Simulation summary

At the RPBE level, a single O atom adsorbed on Al(100) (remark: the same calculation in r2SCAN+rVV10 missed its lab check on barriers; the adatom is metastable, as it's lower once it enters or rearranges the surface; it may sink or react before it hops; the adatom is partly embedded, or the surface buckles under it) shows a hopping diffusion barrier in the easiest direction of 0.287 eV.
According to rev-vdW-DF2 on r²SCAN+rVV10 geometries, a single Mn adatom on free-standing pristine monolayer 1H-WSe₂ under 4% biaxial tensile strain (remark: not checked against measurements; assumes that the spin changes freely) has a barrier to pass through the sheet from its deepest site of 1.63 eV.
According to r²SCAN+rVV10, the band of the symmetric Ir-C stretch of CH bonded to two C and Ir (one mode per cell) at the reacting site after the step RuCp2 → Ru(C5H5)* + C5H5* on bare Ir(111) (1.0 nm² cell) (remark: not checked against measurements; the product may have lower forms) has an infrared intensity (per cell, field normal to the surface) of 0.6 km/mol.
According to HSE06 ΔSCF, an added O atom (bonded to 2 Zn at 1.93 to 2.05 Å and 2 In at 2.13 to 2.23 Å; 6.2 Å into the amorphous InGaZnO4 from the interface) at interstitial O (charge 0; 6.2 Å into the amorphous InGaZnO4 from the interface) in a stack of amorphous InGaZnO₄ with an amorphous SiO₂ overlayer (remark: atoms' shifts narrowly missed their lab check; one small model of the interface; includes a wider rearrangement of the stack; atoms move off their sites) has a core-level O 1s binding-energy shift (relative to the mean line inside the amorphous InGaZnO4 without the defect) of -0.50 eV.
According to PBEsol (partly with r²SCAN force constants) + T-matrix, substitutional iridium in diamond-cubic Ge in Fd-3m (neutral charge state with 1 unpaired electron) (remark: not checked against measurements; leaves out scattering by the defect's spin or reorientation; from a small supercell, whose images affect the defect strongly; the host's gap nearly or wholly closes in this functional; sensitive to a small gap between the defect's levels) has a lowest resonant phonon-scattering frequency (sharp or broad, from the scattering phase shifts) of 1.5 THz.
According to PBE0-D3(BJ) on a saddle from the learned potential OrbMol-v2, the protolytic elimination of HF from IrF₆ + H₂O₂ to form Ir(OOH)F₅ in the gas phase (remark: not checked against measurements; DFT didn't confirm this saddle; strong spin-orbit coupling is left out) has a transition-state electronic energy relative to the separated reactants (doublet path) of 98.1 kJ/mol.
According to PW6B95-D3(BJ)//ωB97X-D3(BJ), the gas-phase ligand exchange InH2Cl + AlH3 → InH3 + AlH2Cl (remark: not checked against measurements) has a reaction enthalpy at 298 K of -36.5 kJ/mol.
According to rev-vdW-DF2, CHCHCHCHCHCO* dissociation into CHCHCHCHCH* and CO* on Rh(100) (remark: this method missed its lab check) has an activation barrier from the adsorbed reactant of 0.67 eV.
According to DFT (r2SCAN), an O atom (bonded to 2 In and 1 Ga; 3.64 Å from the defect) at interstitial H (charge -1; as a hydroxyl; nearest metals Ga at 2.4 Å, Ga at 2.4 Å, Zn at 2.6 Å, Ga at 3.2 Å and Ga at 3.3 Å) in a-InGaZnO₄ (cooling rate 3 K/ps) (remark: not checked against measurements; a learned potential made the glass; it may ionize in a larger cell; metals trap two of the electrons, and in HSE06 such forms are almost never as stable as charge +1; without the cell's charged background, about 0.2 eV higher per unit of positive charge; with the core hole its sign may differ) has an initial-state O 1s binding-energy shift (relative to its element's mean in the defect-free film) of -0.21 eV and an initial-state O 1s binding-energy shift (relative to the same atom without the defect) of 0.04 eV.
At the ωB97M-V//ωB97X-D3(BJ) level, gaseous CoCp(CO)(thf) (name: carbonyl(cyclopentadienyl)(tetrahydrofuran)cobalt) (remark: a ground state's spin is unsure; spin-contaminated) shows a change in the cation's energy on relaxing from the neutral's geometry of -0.64 eV.
At the hybrid DFT (HSE06) level, the complex formed by substitutional magnesium and a single vacancy in diamond (C) (charge -1, spin 3/2, about C2h symmetry, nucleus: C with 3 C at 1.50 to 1.51 Å and 1 Mg at 2.06 Å, 2.77 Å from the atom with the most spin, mean of 2 alike) (remark: the ground state is unsure) shows an isotropic ¹³C hyperfine coupling a of 29.3 MHz, an axial ¹³C hyperfine coupling b (A∥ = a + 2b) of 9.26 MHz, a net spin on the atom (in its Voronoi cell) of 0.240 electrons, a net s spin on the atom (in its PAW sphere) of 0.017 electrons and a net p spin on the atom (in its PAW sphere) of 0.149 electrons.
At the hybrid DFT (HSE06) level, m-phase Hf₀.₅Zr₀.₅O₂ (P21/c) containing silicon at 6.25% and cerium at 6.25% of all cations (zero stress, one Hf₁₄Zr₁₄Si₂Ce₂O₆₄ special quasirandom structure (SQS)) (remark: not checked against measurements) shows a mean optical permittivity of 4.35.
At the r²SCAN + Landauer transport level, the bcc Mo Σ3(110) twist GB with Ni solute (replacing Mo, 4.75 solute atoms per nm²) (remark: this method missed its lab check on pure metals' clean boundaries; may not be converged) shows a specific resistance added to the clean boundary's of 0.012 fΩ m², a specific resistance of 0.771 fΩ m², a mean electron reflection probability of 47.2 % and a Landauer conductance per area of 0.6114 ×10¹⁵ S/m².
According to optB88-vdW//rev-vdW-DF2, SiHCl₃* → SiHCl₂* + Cl* over Ni-terminated δ-phase Ni₂Si(100) (setting b < a < c) carrying 22.9 Ni atoms nm⁻² (1.05 nm² surface supercell) (remark: the same calculation in rev-vdW-DF2 missed its lab check on clean surfaces' barriers; an adsorbed state may be short-lived; it may split as it lands; the saddle is mainly another motion than the bond's breaking) has an activation barrier from the adsorbed reactant of 0.20 eV.
At the HISS level, F interstitial in amorphous In-Ga-Zn-O (In:Ga:Zn = 3:1:1) (site where it relaxes to a fluoride ion in the -1 charge state, d(F–In) = 2.24, 2.35, 2.47 Å, E_F = E_C, μ_F = ½E(F₂)) (remark: a learned potential made the glass; not checked against measurements; one site in one model) shows a formation energy (charge -1) of -3.71 eV.
According to r²SCAN+rVV10, Sb_2 cluster on Si(100)-(2×1) with H on both dimer atoms, one apiece (remark: this method missed its lab check; reactions weren't searched for, so a lower one may exist) has an energy of a form that breaks surface bonds, relative to the lowest intact form of -1.21 eV.
At the DFT (PBEsol) level, H diffusion along the coincidence interface of Mo(110) with Ta-terminated WC-type TaN(0001) (matched at 15:14 surface cells, rotated by 0.4°, TaN strained by 1.4% and -0.7%) (remark: the same calculation in r2SCAN missed its lab check; an idealized interface) shows an activation energy including any defect formation (along [-111]) of 0.76 eV, an activation energy including any defect formation (along [1-12]) of 0.76 eV, an activation energy in the easiest direction minus the bulk's of 0.59 eV and an activation energy in the easiest direction minus the bulk's, plus the segregation energy of -0.26 eV.
According to ωB97M-V/C-PCM//B3LYP-D4, the aqueous cleavage of the Si-O bond of Si(OH)3-OAl(OH)3⁻ (a cluster model of a silicate of Al) by F⁻ (3 additional explicit H₂O, etchant at 1 mol L⁻¹, associative reaction path) (remark: this method missed its lab check; continuum solvation is poor at so high a charge; includes the metal's uptake of water; the metal may hold too few waters; forms with a further bridge, which can be much lower, were left out) has a Gibbs energy of the first intermediate relative to the separated reactants (adduct, 25 °C) of 55.9 kJ/mol, a Gibbs energy of the second transition state relative to the separated reactants (H transfer, 25 °C) of 86.3 kJ/mol, a Gibbs energy of the second intermediate relative to the separated reactants (adduct, 25 °C) of 64.8 kJ/mol and a Gibbs energy of the third transition state relative to the separated reactants (Si-O breaks, 25 °C) of 89.3 kJ/mol.
According to DFT (r2SCAN), the 60 In atoms in amorphous indium-zinc oxide (5:1 In:Zn) (quenched structure 5, no defects) (remark: not checked against measurements; a learned potential made the glass) has a standard deviation over atoms of the initial-state In 1s shift of 0.26 eV, a lowest initial-state In 1s binding-energy shift (relative to their mean) of -0.73 eV and a highest initial-state In 1s binding-energy shift (relative to their mean) of 0.71 eV.
According to PBE0-D3(BJ)/SMD//B3LYP-D4 with 12 explicit outer waters, the [VOF₂(H₂O)₃]/[VF₂(OH)₂(H₂O)₂]⁻ couple in aqueous solution (remark: the method's mean absolute error on like measurements is 0.19 V) has a standard reduction potential vs SHE of 0.12 V.
According to DFT (r2SCAN), S at the Σ7 (0001) twist boundary in hexagonal close-packed Ru (substitutional at the most compressed Ru site, one solute per 1.33 nm²) (remark: this method missed its lab check) has a segregation energy from a substitutional site in bulk Ru (negative if bound) of -0.37 eV.
At the r²SCAN+rVV10 level, amorphous Si₂N₂O with 1.7 NH₂/nm², 3.4 OH/nm² and 3.4 NH/nm², after uptake of 3.4 HF/nm² (surface unit cell of 1.18 nm²) (remark: a rebuilt layer, which a real surface needn't reach; from a provisional projection; one patch of a glass that a learned potential made; the starting surface has a lower form) shows a mean ICOHP of the intact back bonds to N, O before the modification (surface Si bonded to 1 F of the added atoms) of -8.41 eV and a mean ICOHP of the intact back bonds to N, O after the modification (surface Si bonded to 1 F of the added atoms) of -8.79 eV.
According to PBEsol ΔSCF on r²SCAN+rVV10 geometries, a C atom (bonded to H and 2 O) of intact adsorbed HCOOH on aminated monoclinic HfO2(001), with 3.8 bridging NH2 and 3.8 bridging OH per nm² (coverage 0.95 per nm²) (remark: not checked against measurements; the surface is metastable, as it has a lower form; at best metastable, as a reacted form is lower; less sure, as electrons probably drifted into a level that the hole pulls down) has a core-level C 1s binding-energy shift (relative to C bonded to H and 2 O in gaseous HCOOH) of -1.90 eV.
According to hybrid DFT (HSE06), the complex formed by a substitutional carbon impurity at the oxygen site and a substitutional carbon impurity at the oxygen site in alpha-Al₂O₃ in R-3c (charge -1, spin 1/2, about C1 symmetry, nucleus: Al with 5 O at 1.85 to 2.05 Å and 1 C at 1.94 Å, 1.94 Å from the atom with the most spin) (remark: the isotropic part lacks core polarization) has an isotropic ²⁷Al hyperfine coupling a of -20.5 MHz and an axial ²⁷Al hyperfine coupling b (A∥ = a + 2b) of 2.04 MHz.
According to LAK on r²SCAN geometries, a Zn atom (bonded to 4 O; 3.14 Å from the defect) at an O vacancy (charge +2; the missing O was bonded to 2 In and 2 Zn; nearest metals Zn at 1.9 Å, In at 1.9 Å, Zn at 2.0 Å, In at 2.5 Å and Zn at 3.0 Å) in amorphous indium-zinc oxide (1:2 In:Zn) (remark: such values missed their lab check; a learned potential made the glass) has a quadrupole coupling C_Q of ⁶⁷Zn of 12.4 MHz.
At the PBEsol on r²SCAN geometries level, vacancy-mediated copper diffusion in Ru-Al compound Ru₂Al₃ in I4/mmm (Al sublattice, paired with V_Al, rich limits at the elemental references or the onset of spontaneous vacancy formation, other compounds not considered) (remark: the same calculation in r2SCAN missed its lab check; an upper bound; diffusion in real samples may be far faster) shows an activation energy of diffusion with equilibrium vacancies (Ru-rich) of 2.85 eV and an activation energy of diffusion with equilibrium vacancies (Al-rich) of 3.97 eV.
According to hybrid DFT (HSE06), Hf on Si's site next to interstitial Li in α-quartz SiO2 in P3221 (charge 0, spin 1/2, about C2 symmetry, nucleus: O with 2 Si at 1.62 to 1.63 Å, 3.49 Å from the atom with the most spin, mean of 2 alike) (remark: this charge is never the stable one) has a principal ¹⁷O hyperfine value (smallest in size) of -5.21 MHz, a principal ¹⁷O hyperfine value (middle in size) of -5.31 MHz, a principal ¹⁷O hyperfine value (largest in size) of -7.48 MHz and a core-polarization part of the isotropic ¹⁷O hyperfine coupling of 0.35 MHz.
According to ωB97M-V//r²SCAN+rVV10, the reaction In* + F* + CH3COOH(g) → In(CH3COO)* + HF(g) at a top In atom (originally bonded to 3 O and 3 F) on fluorinated (111) surface of cubic bixbyite In₂O₃, 3.4 F atoms/nm² (surface unit cell of 1.78 nm²) (remark: not checked against measurements; a state may be metastable) has a reaction energy of the ligand's uptake of -0.25 eV.
At the r²SCAN+rVV10//rev-vdW-DF2 level, the reaction SiH3N(CH3)2* → N(CH3)2* + SiH3* on Si-terminated NbSi2(10-12) precovered with 9.1 Cl per nm² (1.53 nm² cell) (remark: the same calculation in rev-vdW-DF2 missed its lab check on clean surfaces' barriers; the layer has a lower arrangement that the search missed; the surface itself rearranges; the layer rearranges into a higher form than its reference, and a lower one may exist; the search may have missed a lower arrangement of the layer; may include a further rebuilding of the surface) shows an energy of the transition state relative to the gas-phase reactant of 0.86 eV.
At the rev-vdW-DF2 level, an ordered monolayer of the thiol C6H6S (R-SH → RS* + ½ H2, R = phenyl) on adsorbate-free θ-phase TaN(0001) with Ta as the top layer (Γ = 4.48 molecules nm⁻², 2/cell) (remark: not checked against measurements) shows a work function of the uncoated surface of 5.28 eV.
At the optB88-vdW//rev-vdW-DF2 level, Al(CH₃)₂Cl* → Al(CH₃)Cl* + CH₃* on Cp-precovered (3.0 nm⁻²) Al/Sc-terminated Al₃Sc(111) (2.03 nm² surface supercell) (remark: the same calculation in rev-vdW-DF2 missed its lab check on clean surfaces' barriers; the surface itself rearranges; may include a further rebuilding of the surface; any barrier to entering the layer is left out) shows an energy of the transition state relative to the gas-phase reactant of -0.11 eV.
According to r²SCAN molecular dynamics, the recoil ejection of V from the surface of clean VN(100) surface (V atom 0.33 Å below the topmost atom, with 5 V-N bonds to the surface, 8.125 eV recoil along the outward surface normal, 0.67 nm² cell, 0 K, single trajectory) has a force pulling the V back (at 9.58 fs) of 1.56 eV/Å, a force pulling the V back (at 20.09 fs) of 1.98 eV/Å, a force pulling the V back (at 29.65 fs) of 3.73 eV/Å, a force pulling the V back (at 43.39 fs) of 3.32 eV/Å, a force pulling the V back (at 60.09 fs) of 1.79 eV/Å and a force pulling the V back (at 82.55 fs) of 0.84 eV/Å.